DFT results

formula & space group & system & functional & bulk modulus [GPa] \\
\hline
PReZr & Pnma & - & PBE & 219 \\
EuZnSn & Pnma & - & r²SCAN & 51 \\
Re$_2$Zr & P6$_3$/mmc & - & PBE & 253 \\
GeLi$_2$O$_3$ & Cmc2$_1$ & - & r2SCAN+rVV10 & 79 \\
B$_4$CrEr & Cmmm & - & PBE & 214 \\
B$_2$P$_2$V$_3$ & P6$_3$/mmc & treated as non-magnetic & r²SCAN & 227 \\
B$_6$EuNbSc & P6mm & - & r²SCAN & 190 \\
LiPbYb$_2$ & Fm$\bar{3}$m & - & r²SCAN & 36 \\